orthorhombic dinickel silicide, dilute Co impurity; DFT-r2SCAN (remark: it replaces Ni); heat of solution at saturation: -0.04 eV; change of volume: -0.6 Å³ per solute atom
Nb5Ta(001) (Cmmm), outermost layer TaNb2, subsurface 3 Nb; DFT-r2SCAN; work function: 4.63 eV
3C-SiC (F-43m), C on Si's site next to P on Si's site; DFT-HSE06 (remark: shallow levels aren't counted); only stable charge: 1 e
Ag2HgSnSe4 (Pmn21), Hg on Ag's site; r2SCAN+rVV10 with HSE06 band edges; transition level above valence band (+1/0): 0.43 eV; transition level below conduction band (+1/0): 0.01 eV
τ7-Al3Fe2Si3(011), outermost layer Si, subsurface Si and Fe3Al4Si; DFT-r2SCAN; work function: 4.48 eV
fcc metallic silver, dilute Al impurity; DFT-r2SCAN (remark: it replaces Ag); heat of solution from its element: -0.14 eV; heat of solution at saturation: 0.17 eV; change of volume: -2.4 Å³ per solute atom; strongest binding with a neighbouring vacancy: 0.01 eV
AgBiCr2O8 (I-4), (112) surface, ending in O over O, O and O, from the bulk band edges; DFT-r2SCAN; electron affinity: 5.73 eV
WP4O13 (P-1); r2SCAN+rVV10; exfoliation energy: 22.5 meV/Å²; exfoliation energy: 49 meV/atom; layer ionisation energy: 9.76 eV
V2Hf(001) (I4_122), outermost layer half a plane of V, subsurface Hf; DFT-r2SCAN; moment within spheres of topmost atoms (V): 1.97 μB
C10H12CdN4O4 (P-1), Va(O), site 2i at 0.13 0.29 0.89; DD-RSH-CAM; transition level above valence band (+2/0): 2.84 eV; transition level below conduction band (+2/0): 3.92 eV; transition level above valence band (0/-1): 5.38 eV; transition level below conduction band (0/-1): 1.38 eV
AlCr5Se8 (F-43m), (311) surface, ending in Cr (out of 3 Cr) over 2 Se (out of 3 Se) and Cr, from the bulk band edges; DFT-r2SCAN; electron affinity: 4.07 eV
CdCu4Ho(100) (F-43m), outermost layer half a plane of Cu, subsurface Cd; DFT-r2SCAN; work function: 4.05 eV